Computed values

compound	space group	case	method	change in the cell's net magnetic moment due to a single argon interstitial [μ_B]
BiIn₂Te₃	Immm, no. 71	argon interstitial	r2SCAN+rVV10	0.00